Simulation summary

According to band alignment in G0W0 (on r2SCAN's bands), the (001) surface of V2Mo2O11 in C2 has an electron affinity by G0W0 at the most stable face of 6.33 eV.